## alpha-N4Si3, substitutional rhenium impurity at the silicon site (Re_Si), 6c Wyckoff site, 4 N neighbors, mean distance 1.74 Å
r2SCAN results
remark: this charge state isn't settled
QTAIM charge of the Re atom with the defect in the -3 charge state: 0.77 e
QTAIM charge of the Re atom with the defect in the -4 charge state: 0.32 e

## gas-phase reaction Ru(MeCp)(dmpd) → Ru(MeCp) + dmpd, dmpd: 2,4-dimethylpentadienyl
ωB97M(2)//PBE0-D3(BJ) results
remark: not checked against measurements; far from the other functionals
bond dissociation energy at 298 K (as an enthalpy): 557.9 kJ/mol

## α-quartz SiO2 (P3221), B on Si's site next to B on Si's site, charge -1, spin 1/2, about C1 symmetry, nucleus: O with 2 B at 1.59 to 1.61 Å, with the most spin
r2SCAN on HSE06 geometries results
¹⁷O C_Q: -12.3 MHz
net spin within the atom's Voronoi cell: 0.836 electrons

## gaseous Hf(EtCp)(NMe2), name: (dimethylamido)(ethylcyclopentadienyl)hafnium
ωB97M-V//ωB97X-D3(BJ) results
remark: spin-contaminated
S–T gap E_triplet − E_singlet (without ZPVE): 0.31 eV

## MoSi2 (I4/mmm), isolated [110] nanowire with a diameter of 0.47 nm, made, 6 atoms per unit cell, composition Mo2Si4, T = 300 K, transport along the wire axis
PBEsol on rescaled r2SCAN geometries results
remark: not checked against measurements; partly reconstructed from the ideal cut; functionals differ widely on its moments; its moments gain little, and may vanish with more k-points; very sensitive to the Fermi level
ballistic electrical conductance for a chemical potential shift of -0.2 eV: 2.96 G₀
ballistic electrical conductance for a chemical potential shift of -0.1 eV: 2.67 G₀
ballistic electrical conductance for a chemical potential shift of +0.1 eV: 1.02 G₀
ballistic electrical conductance for a chemical potential shift of +0.2 eV: 1.12 G₀

## hydrogen interstitial near the heterointerface of an amorphous HfO2 film on amorphous InGaZn4O7, z = 1.1 Å into a-InGaZn4O7 (z = 0 at interface 1), nearest bonded atoms 1 O at q = +1, 1 Hf and 1 Zn at q = -1
r2SCAN results
remark: one site in one model; shallow levels aren't counted
only stable charge state within the gap of amorphous InGaZn4O7: 1 e

## amorphous hydrogenated silicon carbide (a-SiC:H) containing 42 at.% hydrogen (Si40C44H60 model), one Ar atom, at the minimum-energy site of one simulation cell, centre 2.3 Å from the closest atom of the guest-free glass, closest contact Ar···H = 2.39 Å
PBE0-D3(BJ) on r2SCAN+rVV10 geometries results
remark: not checked against measurements; the glass is a bond-switching model
solution energy E_sol (gas-phase reference, negative = bound): 0.06 eV

## gaseous Bi(OtBu), name: (tert-butoxo)bismuth
B2GP-PLYP-D3(BJ)//ωB97X-D3(BJ) results
remark: not checked against measurements
vertical ionization potential: 7.24 eV
adiabatic IE: 7.21 eV
vertical electron affinity: 0.97 eV
adiabatic electron affinity (EA_a): 1.19 eV
first VDE of the corresponding monoanion: 1.19 eV